* monoclinic K2LiScI3Br3 in Cm: LDA (remark: doubtful: it includes the strain energy of another functional's geometry) mixing enthalpy with respect to I4/m K2LiScBr6 and I4/m K2LiScI6 -0.084 meV atom⁻¹
* tetragonal K2LiScI2Br4 in I4/m: HSE06 (remark: doubtful: it includes the strain energy of another functional's geometry) mixing enthalpy with respect to I4/m K2LiScBr6 and I4/m K2LiScI6 0.620 meV atom⁻¹
* monoclinic K2LiScI5Br in Cm: HSE06 (remark: doubtful: it includes the strain energy of another functional's geometry) mixing enthalpy with respect to I4/m K2LiScBr6 and I4/m K2LiScI6 2.630 meV atom⁻¹